Compound; Symmetry; Case; Method; Remark; Result
tetragonal NiCu3 (110); No. 123; 5.3 Å thick film; HISS; -; work function 4.63 eV
ilmenite-type ZnGeO3 (10-11); No. 148; 4.1 Å thick film; DFT-HSE06; -; surface energy 0.82 J/m2
tetragonal MgLa2Co2; No. 127; Al_Co, substitution level 1/12; optB88-vdW; doubtful: it includes the strain energy of another functional's geometry; substitution energy 0.30 eV
WMo3S2Te6; Cm; neutral Te vacancy (site 1 of 6), 24-atom cell; rVV10; doubtful; "net spin moment of the cell 0.222 μB; largest spin moment on one atom 0.102 μB"
monoclinic Cs2K2SnGeF12; No. 5; -; SevenNet-l3i5 (machine-learned potential); -; volume 23.1 Å³/atom
monoclinic Fe2AgS3 (001); No. 14; 10.6 Å thick film; DFT-PBEsol; doubtful; "density of states within about 0.2 eV of the Fermi level 0.523 states/eV per atom; spin polarisation near the Fermi level -26.61 %; largest spin moment on one atom 2.478 μB"
CdZnTe2; P3m1; neutral Te-on-Zn antisite, 36-atom cell; HISS+SOC; -; "computed widest gap near the Fermi level 1.463 eV; computed gap between filled and empty levels 1.463 eV"
RbSr2TaO5; Immm; (010) surface, 12.5 Å film; r2SCAN+D3(BJ)-ATM; -; electron affinity 2.57 eV
Nb2AlC MAX phase; -; Bi_Nb, substitution level 1/16; DFT-PBEsol; -; density of states within about 0.4 eV of the Fermi level 0.400 states/eV per atom
rhombohedral Pt7Ag6 (10-11); No. 166; 4.5 Å thick film; DFT-PBEsol; -; density of states within about 0.2 eV of the Fermi level 0.928 states/eV per atom
rhombohedral Y2N; No. 166; -; MACE-MPA-0 (machine-learned potential); -; volume 20.9 Å³/atom
CoPtNi6; P4/mmm; neutral Pt vacancy, 32-atom cell; SOGGA; -; "density of states within about 0.4 eV of the Fermi level 1.406 states/eV per atom; spin polarisation near the Fermi level -63.62 %; net spin moment of the cell 23.82 μB; largest spin moment on one atom 1.852 μB"